DFT results

amorphous HfO2 with 6.7 OH/nm², reaction MoO2Cl2 → MoO2Cl* + Cl* at a full inhibitor layer of trimethoxy(propyl)silane (bound by Si(nPr)(OMe)3 + H* → SiC5H13O2* + CH4O; 2.5 per nm²), less one molecule per cell,, cell footprint 1.19 nm², gas pressure set to 10 Pa; transition-state theory on HSE06-D3(BJ)//r²SCAN+rVV10 (remark: not checked against measurements; from a constrained structure, not a true saddle; one patch of a glass that a learned potential made; with estimated vibrations); log10 of the first-order rate constant for reaction of the adsorbed species, in s⁻¹, at 400 °C 10.0
amorphous SiO2 with 4.1 OH per nm², reaction [C4H12NSi]* + Mo(C6H6)2 → [C4H12NSi]Mo(C6H6)* + C6H6 at a full inhibitor layer of bis(dimethylamino)dimethylsilane (bound by SiMe2(NMe2)2 + H* → SiC4H12N* + C2H7N; 2.1 per nm²), less one molecule per cell,, 1.45 nm² cell, gas at 10 Pa; transition-state theory on optB88-vdW//r²SCAN+rVV10 (remark: not checked against measurements; from a constrained structure, not a true saddle; one patch of a glass that a learned potential made; the reference layer relaxed to a lower form; the slab has a lower form; with estimated vibrations); log10 of the first-order rate constant for reaction of the adsorbed species, in s⁻¹, at 250 °C -12.2
amorphous Al2O3 with 7.2 OH/nm², reaction O-H* + Mo(PhEt)2 → O-Mo(PhEt)(PhEt·H)* (Mo(PhEt)2 = bis(ethylbenzene)molybdenum) at a full inhibitor layer of acetic acid (bound by AcOH + OH* → C2H3O2* + H2O; 5.4 per nm²), less one molecule per cell,, cell footprint 1.11 nm², gas pressure set to 10 Pa; transition-state theory on rev-vdW-DF2//r²SCAN+rVV10 (remark: not checked against measurements; a surface atom is drawn up, over an unknown barrier; an unconfirmed saddle; one patch of a glass that a learned potential made; the reference layer relaxed to a lower form; the slab has a lower form; with estimated vibrations); log10 of the first-order rate constant for reaction of the adsorbed species, in s⁻¹, at 250 °C -13.1
amorphous Si3N4 with surface densities of 4.3 NH2 and 4.3 NH per nm², reaction [CH3O3S]* + HfCp(NMe2)3 → NMe2* + [CH3O3S]Hf(C5H5)(NMe2)2 (HfCp(NMe2)3 = (cyclopentadienyl)tris(dimethylamido)hafnium) at a full inhibitor layer of methanesulfonic acid (bound by MeSO3H + NH2* → CH3SO3* + NH3; 3.4 per nm²), less one molecule per cell,, cell footprint 1.16 nm², gas pressure set to 10 Pa; transition-state theory on HSE06-D3(BJ)//r²SCAN+rVV10 (remark: not checked against measurements; a higher saddle may lie on the way; an unconfirmed saddle; its edge-sharing tetrahedra may be unusually reactive; one patch of a glass that a learned potential made; the slab has a lower form; with estimated vibrations); log10 of the first-order rate constant for reaction of the adsorbed species, in s⁻¹, at 250 °C -21.1